Simulation summary

formula & space group & theory & remark & result & lab value \\
\hline
rock-salt indium(II) telluride & - & vdW-DF2 & the same as without the splitting, since it is a metal in vdW-DF2 & top Γ-point phonon frequency ν$_{max}$ with the long-range dipole-dipole (LO-TO) correction 53.0 cm^-1 & - \\
manganese bismuth telluride (Bi$_{2}$MnTe$_{4}$) & R-3m & PBEsol & - & top Γ-point phonon frequency ν$_{max}$ with the long-range dipole-dipole (LO-TO) correction 149 cm^-1 & - \\
zinc-blende gallium(III) nitride & F-43m & r²SCAN+rVV10 & - & top Γ-point phonon frequency ν$_{max}$ with the long-range dipole-dipole (LO-TO) correction 740 cm^-1; LO phonon frequency at Γ 740 cm^-1 & zone-centre LO phonon 741 cm⁻¹ (zincblende, 300 K, Raman scattering) \\
rock-salt silver monofluoride & Fm-3m & AM05 & the same as without the splitting, since it is a metal in AM05 & top Γ-point phonon frequency ν$_{max}$ with the long-range dipole-dipole (LO-TO) correction 174 cm^-1 & zone-centre LO phonon 9.6 THz, or 320 cm⁻¹ (NaCl structure) \\
copper(I) chromite (CuCrO$_{2}$) & R-3m & r²SCAN+D4 & with HSE06's ε∞ & top Γ-point phonon frequency ν$_{max}$ with the long-range dipole-dipole (LO-TO) correction 778 cm^-1 & - \\
zinc-blende ZnSe & - & LDA & - & top Γ-point phonon frequency ν$_{max}$ with the long-range dipole-dipole (LO-TO) correction 253 cm^-1; LO phonon frequency at Γ 253 cm^-1 & zone-centre LO phonon 250 cm⁻¹ (300 K, Raman) \\
ZrSiS & P4/nmm & rVV10 & the same as without the splitting, since it is a metal in rVV10 & top Γ-point phonon frequency ν$_{max}$ with the long-range dipole-dipole (LO-TO) correction 334 cm^-1 & - \\
B1 strontia & - & r²SCANh & - & top Γ-point phonon frequency ν$_{max}$ with the long-range dipole-dipole (LO-TO) correction 478 cm^-1; LO phonon frequency at Γ 478 cm^-1 & zone-centre LO phonon 472 cm⁻¹ \\